Computed values

PBEsol gives Zn2HgSn (Cm) a mean bond length between the Zn site and its 12 nearest neighbours of 3.016 Å.

PBEsol predicts that ZnIn (C2/m, #12) has a mean bond length between the Zn site and its 12 nearest neighbours of 3.085 Å.